DFT results

Calculations on Cd4CuO5 in I4/m with MACE-MPA-0 (machine-learned potential) (remark: without LO-TO splitting) yield a highest Γ-point phonon frequency of 403 1/cm.
With PET-OMat-S (machine-learned potential), we obtain for RhRuTiTl in F-43m (constrained to the TiRuRhAl lattice) a bulk elastic modulus of 343 GPa.
Calculations on C5H8Te3 in C2/c (at 4 GPa) with r²SCAN+rVV10 yield a theoretical minimum direct band gap of 0.605 eV.
Calculations on Zr3NbAl2C2 in P-3m1 (P-3m1 order with 0% unlike pairs) with MS0 yield a D(E) averaged from about 0.4 eV below to about 0.4 eV above EF of 0.361 states/eV per atom.